When Sc_Bi in BiSbTe3 (P2/m) (ordered alloy) is calculated with DFT-HSE06, the nearest-neighbour Sc–Te distance, charge state 0 is 2.94 Å and the magnitude of the Sc displacement from its lattice site for defect charge 0 is 0.23 Å.